## Co4InZn (P-6m2)
PET-OMat-S (machine-learned potential) results
remark: without LO-TO splitting
highest Γ-point phonon frequency: 283 cm^-1

## ordered In0.5Ga0.5N (Pmc21), +1.5% [010] uniaxial strain, lateral dimensions fixed
GFN1-xTB (tight binding) results
remark: without LO-TO splitting
highest Γ-point phonon frequency: 449 cm^-1

## B2 CoAl (Pm-3m), -1% biaxial strain in the (001) plane
PBE results
remark: without LO-TO splitting
highest Γ-point phonon frequency: 335 cm^-1

## CdHgSSe (R3m), +1.6% [0001] uniaxial strain
Stillinger-Weber (force field) results
remark: without LO-TO splitting
highest Γ-point phonon frequency: 341 cm^-1